Compound  System  Method  Remark  ΔZPE of reaction [eV]
otherwise clean Si<sub>0.5</sub>Ge<sub>0.5</sub>(001)-(2×1) coherently strained to Si (−2.0% strain)  reaction Si2H5* → SiH2* + SiH3* (decomposition of an adsorbed fragment; the group's SiH3 moves to a surface Si atom that is two bonds from its site, and its Si atom bonds to a surface Ge atom that is two bonds from its site) at the two atoms of one dimer (Si-Si2H5 and Si-H), 2.36 nm² supercell  r2SCAN+rVV10  one random arrangement of the alloy; other bonds change too; the product isn't quite the equation's; the reference surface isn't in its lowest form  -0.05